At the r²SCAN on r²SCAN+rVV10 geometries level, a surface Rh atom (bonded to 9 Rh, and to Hf of the adsorbate; level with the adsorbate-free surface's top heavy atom) beside the adsorbed product of the step HfCl4 → HfCl3* + Cl* on bare (111)-oriented rhodium surface (1.01 nm⁻² coverage) (remark: the product may have lower forms) shows a ground-state QTAIM charge of Rh of -0.39 e and a Bader charge of Rh with the core hole (hole charge included) of -0.45 e.